DFT results

At the DFT-r2SCAN level, ScPtAl (No. 189) shows a volume per atom of 18 A^3/atom. At the r2SCAN+rVV10 level, GeNb2O6 (Cc) shows a volume per atom of 13 A^3/atom. According to DFT-r2SCAN, Ti3PdAl4 (No. 123) has a volume per atom of 16 A^3/atom. According to DFT-r2SCAN, TiTaN (No. 156) has a volume per atom of 13 A^3/atom.